DFT results

Task: estimate the DFT (PBEsol) result for diffusion of the pair of substitutional As and a vacancy on Si sites along the (131) twin boundary in C54 TiSi2 (with a the shortest axis and c the longest) (remark: not checked against measurements).
Answer: segregation energy of the defect from the TiSi2 lattice interior (negative = trapped at the boundary) -1.24 eV